Simulation summary

ωB97M-V//r²SCAN+rVV10 gives Hf(NMe2)4 adsorbed on β-Si3N4(0001) with 6.0 NH2 and 6.0 NH per nm² (undissociated, 0.67 molecules/nm²) (remark: not checked against measurements) an adsorption energy (negative if bound) of -0.96 eV.
HSE06-D3//r²SCAN+rVV10 predicts that H2O adsorbed on hydroxylated α-Al2O3(0001), with 15.3 bridging OH per nm² (coverage 0.73 per nm², intact) (remark: not checked against measurements) has an adsorption energy (negative if bound) of -0.68 eV.
RPBE//rev-vdW-DF2 gives AlH2Cl adsorbed on Al-terminated γ-TiAl(110) (remark: the same calculation in rev-vdW-DF2 missed its lab check; a bond is so stretched that an adsorbate may be little more than its pieces) an adsorption energy (negative if bound) of -1.58 eV and a formation energy (against Al(s), HCl(g) and H2(g)) of -1.78 eV.
RPBE gives the SiH2 adsorption complex on fully NH-terminated TiN(111), the NH sitting in the following N layer positions (undissociated, 1.08 molecules/nm²) (remark: not checked against measurements; an idealized termination) an adsorption energy (negative if bound) of -2.32 eV.
HSE06-D3//r²SCAN+rVV10 predicts that SiH3(NMe2) adsorbed on bare bixbyite Y2O3(111) (undissociated, 0.52 molecules/nm²) (remark: not checked against measurements) has an adsorption energy (negative if bound) of -2.00 eV.
RPA+rSE@PBEsol//r²SCAN+rVV10 gives SiMe3(OMe) adsorbed on α-quartz SiO2(0001) with 9.7 geminal silanols per nm² (undissociated, 0.70 molecules/nm²) (remark: not checked against measurements) an adsorption energy (negative if bound) of -0.59 eV.
r²SCAN+rVV10 gives GaMe3 adsorbed on hydroxylated wurtzite ZnO(10-10), with 3.0 terminal OH, 3.0 bridging OH and 3.0 H2O per nm² (undissociated, 0.75 molecules/nm²) (remark: not checked against measurements; a bond of the surface opens) an adsorption energy (negative if bound) of -1.07 eV.
rev-vdW-DF2//r²SCAN+rVV10 predicts that C2H5SH* on clean InP(110) (undissociated, 0.68 molecules/nm²) (remark: the same calculation in r2SCAN+rVV10 missed its lab check) has an adsorption energy (negative if bound) of -0.92 eV.
rev-vdW-DF2 predicts that TiBr4 on the Si-terminated TiSi2(111) slab (Strukturbericht C54, initial Br adatom density 8.8 per nm²) (lateral cell area: 1.36 nm²) (remark: this method missed its lab check on clean surfaces; the surface itself rearranges; it may split as it lands; the layer has a lower arrangement that the search missed; the search may have missed a lower arrangement of the layer; may include a further rebuilding of the surface; the layer is metastable) has an adsorption energy (negative if bound) of -0.46 eV.
vdW-DF2 gives Co(0001) with adsorbed MoCl5 and no other surface species or termination layer (undissociated, 1.19 molecules/nm²) (remark: the same calculation in r2SCAN+rVV10 missed its lab check; at best metastable, as a reacted form is lower in r2SCAN+rVV10) an adsorption energy (negative if bound) of -2.62 eV.
RPBE-D3//r²SCAN+rVV10 gives MoO2Cl2 on hydroxylated β-Ga2O3(010) (5.8 terminal and 5.8 bridging OH per nm²) (undissociated, 0.73 molecules/nm²) (remark: not checked against measurements) an adsorption energy (negative if bound) of -1.26 eV.
RPBE-D3//r²SCAN+rVV10 predicts that N2H4 on H-terminated 4H-SiC(0001), all top-layer Si dangling bonds capped by H (undissociated, 1.02 molecules/nm²) (remark: not checked against measurements) has an adsorption energy (negative if bound) of -0.20 eV.